DFT results

aluminum substituted for copper at the (101)[010] symmetrical tilt grain boundary in theta-CuAl2 (antisite atoms at a planar density of 1 per 0.92 nm²) was studied in r2SCAN (remark: not checked against measurements; a lower structure of the clean boundary exists), where its E_seg,min (from a substitutional site in bulk CuAl2, negative if bound) equals -0.02 eV.